Q: What does MACE-MPA-0 (machine-learned potential) give for a Ge-on-Bi substitution in BiTeSe₄ (P1̄, no. 2) (1 of 6 replaced) (remark: doubtful: it includes the strain energy of another functional's geometry)?
A: The substitution energy E_sub is 0.35 eV.

Q: What does BEEF-vdW give for a neutral missing Ge atom in ScGeNbO₆ (P4₂nm, no. 102) (vs. pure elements, 36 atoms/cell) (remark: doubtful: it includes the strain energy of another functional's geometry)?
A: The ΔE_f is 10.12 eV.

Task: estimate the GGA-PBEsol result for the (11-20) surface of La2RuSi (R3m) (4.2 Å film).
Answer: work function 3.35 eV

Task: estimate the DFT-LDA result for Ta3Nb2C2N3 (P3m1).
Answer: density of electronic states g(E) within roughly 0.4 eV on either side of the Fermi level 0.451 states/eV per atom

Task: estimate the optB86b-vdW result for a neutral Se interstitial in K2Y4Cu4Se9 (C2/m) (38-atom cell).
Answer: calculated largest energy gap near the Fermi level 1.016 eV and calculated E_LUMO − E_HOMO 1.016 eV

Q: What does r2SCAN-L give for Ta₃Fe (Pm3̄n, no. 223)?
A: The density of electronic states g(E) within roughly 0.4 eV on either side of the Fermi level is 0.739 states/eV per atom.

Q: What does HSE06 hybrid DFT give for an AgNbSe₃(100) slab (Cmcm, no. 63) (6.9 Å thick film)?
A: The calculated minimum vertical band gap is 0.921 eV.

Task: estimate the mTASK result for an ordered AlP₀.₆As₀.₂Sb₀.₂(112̄0) slab (R3m, no. 160) (4.0 Å thick film).
Answer: calculated minimum vertical band gap 3.043 eV